Calculated properties

Q: What does r2SCAN give for RbNa3O2 (P4/nmm)?
A: The E_form is -1.28 eV per atom.

Q: What does r2SCAN+rVV10 give for orthorhombic RuRh2Zn5 (Pnma)?
A: The E_form is -0.27 eV per atom.

Q: What does r2SCAN give for Pt4Sb2Te2Cl (P2/m)?
A: The E_form is -0.44 eV per atom.

Q: What does r2SCAN+rVV10 give for rhombohedral FeTiO2 (R-3m)?
A: The E_form is -1.96 eV per atom.

Task: estimate the r2SCAN result for orthorhombic Mn3S4 (Cmmm).
Answer: E_form -0.94 eV per atom

Task: estimate the r2SCAN result for trigonal Lu5Os3Ir8B2 (P3m1).
Answer: E_form -0.68 eV per atom

Q: What does PBE give for cubic Fe2O (Pn-3m)?
A: The E_form is -0.35 eV per atom.

Task: estimate the r2SCAN result for YScGe (P-62m).
Answer: E_form -0.85 eV per atom